[harmonic transition-state theory on rev-vdW-DF2] Ta(CH3O)5* → Ta(CH3O)4* + CH3O* on Al-terminated Al3Ta(110) with 17.2 preadsorbed Al atoms/nm², lateral cell area: 1.86 nm² (remark: this method missed its lab check on clean surfaces' barriers; the barrier may be too high, as the path starts above the reactants' lowest state; may be too fast, as any rise to the separated fragments isn't counted): lg(k_fwd/s⁻¹) at 200 °C = 2.3, lg(k_fwd/s⁻¹) at 300 °C = 3.8, lg(k_fwd/s⁻¹) at 400 °C = 4.9, log10 of the probability of reaction per surface impingement from the gas at 300 °C = 0.0
[HSE] niobium atom replacing hafnium in a free-standing 1T-HfSe2 monolayer (remark: such sites, shapes and spins missed their lab check): μ_spin, net, at charge +1 = 0.0 μ_B, d(Nb–Se) to the nearest neighbour at q = +1 = 2.50 Å, Bader charge of Nb for the defect in charge state +1 = 1.89 e, μ_spin, net, at charge 0 = 1 μ_B, d(Nb–Se) to the nearest neighbour at q = 0 = 2.59 Å, Bader charge of Nb for the defect in charge state 0 = 1.74 e
[B3LYP-D4/C-PCM] aqueous SiF3-OSi(OH)3 + H3PO4 + H3O⁺ reaction (Si–O cleavage, SiO2 cluster model), with 3 extra water molecules treated explicitly, 1 mol L⁻¹ preassembled etchant, via an associative pathway (remark: this method missed its lab check): increase in Gibbs energy at 25 °C across the pair of points setting the barrier in ωB97M-V = 42.3 kJ/mol
[transition-state theory on rev-vdW-DF2//r²SCAN+rVV10] a-Si3N4 surface bearing 4.3 NH2 groups and 4.3 NH groups per nm², reaction [CH3O3S]* + Ru(tmm)(CO)3 → [CH3O3S]Ru(tmm)(CO)2* + CO (Ru(tmm)(CO)3 = tricarbonyl(trimethylenemethane)ruthenium) at a full inhibitor layer of methanesulfonic acid (bound by MeSO3H + NH2* → CH3SO3* + NH3; 3.4 per nm²), 1.16 nm² supercell, gas pressure 10 Pa (remark: not checked against measurements; its edge-sharing tetrahedra may be unusually reactive; one patch of a glass that a learned potential made; the slab has a lower form; with estimated vibrations): Arrhenius desorption energy E_des of the gaseous product, T = 250 °C = 0.10 eV, base-10 logarithm of the product desorption rate constant in s⁻¹ at 250 °C = 12.6
[transition-state theory on optB88-vdW//r²SCAN+rVV10] clean Ru(0001) surface, tricarbonyl(trimethylenemethane)ruthenium adsorbed on a full inhibitor layer of methanesulfonic acid (bound by MeSO3H → CH3SO3* + ½ H2; 5.7 per nm²), slab cell with a surface area of 1.57 nm² (remark: not checked against measurements; with estimated vibrations): decadic logarithm of the molecular desorption rate constant in s⁻¹ at 150 °C = 12.7
[rev-vdW-DF2//r²SCAN+rVV10] H2S on the fluorinated (111) surface of bixbyite Y2O3 carrying 9.3 F atoms per nm², coverage 0.52 per nm², reacted: split into SH (on Y) and H (on O), 1 S-H bond opened (remark: not checked against measurements; one of several forms of this termination; other products may be lower): adsorption energy of the reacted state relative to the gas-phase molecule (negative if exothermic) = -0.67 eV
[r²SCAN on r²SCAN+rVV10 geometries] a-Al2O3 (7.2 OH/nm²), surface Al atom (bonded to 4 O, and to N of the adsorbate; 1.7 Å below the adsorbate-free surface's top heavy atom) beside intact adsorbed Al(NMe2)3, θ = 0.90 nm⁻² (remark: one small patch, and a learned potential made the glass; the surface is metastable, as it has a lower form; at best metastable, as a reacted form is lower; a bond of the surface opens): Bader atomic charge q(Al) in the electronic ground state = 2.50 e, Al Bader charge (core-hole state, incl. hole charge) = 2.89 e
[r²SCAN] gold (Fm-3m), substitutional Ge solute on the Au site at a coherent (111) twin boundary (remark: this method missed its lab check): Δγ per 1% of sites (dilute random solution estimate) = -1.2 mJ/m²
[r²SCAN] barium titanate (P4mm), tetragonal perovskite structure, in shear on (010) along [100], other stresses relaxed (remark: in r2SCAN the structure is unstable, or nearly so, even before it's strained): Ba-O bond length (most elongated bond of this type) under a shear strain of 0% = 2.813 Å, Ba-O bond length (most elongated bond of this type) under a shear strain of 1.4% = 2.833 Å, Ba-O bond length (most elongated bond of this type) under a shear strain of 3.5% = 2.863 Å, Ba-O bond length (most elongated bond of this type) under a shear strain of 7% = 2.915 Å, Ba-O bond length (most elongated bond of this type) under a shear strain of 10.5% = 2.969 Å, Ba-O bond length (most elongated bond of this type) under a shear strain of 14% = 3.025 Å
[optB88-vdW//rev-vdW-DF2] atomic ruthenium adsorbed as a layer on Al-terminated RuAl(100), lateral cell area: 1.07 nm² (remark: not checked against measurements; at best metastable in rev-vdW-DF2): E_f per adsorbate at 22.3 nm⁻² (average, referenced to bulk Ru) = 0.52 eV
[rev-vdW-DF2] SiH2Cl adsorbed on the Cl-precovered Si-terminated C54-TiSi2(111) surface (10.3 Cl/nm²), lateral cell area: 1.36 nm² (remark: the surface itself rearranges; an adsorbed state may be short-lived; the layer has a lower arrangement that the search missed; may include a further rebuilding of the surface): minimum Si-Si bond length between adsorbate and surface = 2.40 Å, longest Si–H bond in the adsorbed species = 1.49 Å, Si–Cl bond distance in the adsorbate = 2.08 Å
[r²SCAN+rVV10] H:Si(001)-2×1, reaction Ga(CH3)3(g) + H* → Ga(CH3)2* + CH4(g) (exchange with a surface group; the two bonds swap partners) at a surface Si atom, lateral cell size 2.36 nm² (remark: its k-points omit Γ, so the gap may be too wide): E_HOMO − E_vac of the slab before the reaction step = -5.38 eV, slab ε_LUMO referenced to the vacuum level (before reaction) = -3.40 eV, position of the slab's highest filled level on the vacuum scale following the reaction and release of any volatile product = -5.24 eV
[harmonic transition-state theory on optB88-vdW//rev-vdW-DF2] Ta(CH3)2Cl* → Ta(CH3)Cl* + CH3* on TaN(10-11) (ε phase, N-term.) (remark: the same calculation in rev-vdW-DF2 missed its lab check on barriers): lg(k_fwd/s⁻¹) at 200 °C = 10.8, lg(k_fwd/s⁻¹) at 300 °C = 11.2, lg(k_fwd/s⁻¹) at 400 °C = 11.5, log10 of the reverse rate coefficient in s⁻¹ per surface site at 300 °C, for unit coverages of the reacting species = 6.6
[B3LYP-D4/C-PCM] Si(SiH3)(OH)2–H in an aqueous environment, prior to attack on the bond marked by the dash: distance between the central Si and the leaving H = 1.486 Å
[HSE06 (relaxed in HSE06)] substitutional fluorine impurity (F_O) in an amorphous oxide of In and Ga in the atomic ratio 1:1, O site with Ga–O = 2.02 Å and In–O = 2.09, 2.17, 2.33 Å before defect formation (remark: a learned potential made the glass; not checked against measurements; one site in one model; the ion has left its site, so it's more like an interstitial near a neutral vacancy): transition level ε(+1/-1) measured down from the CBM = -0.17 eV
[r²SCAN + T-matrix and Boltzmann transport] indium phosphide, vacant In lattice site, charge state -3, free-carrier scattering neglected (remark: this method missed its lab check on dopants that give free carriers; the defect's scattering is probably a little low; the change in the bonds probably reaches beyond the atoms calculated; rough, as it's largely extrapolated to long waves; a lower structure may have been missed; this charge state may not be the stable one): lattice thermal conductivity κ_L (300 K, 1e21 defects/cm³) = 5.63 W/m·K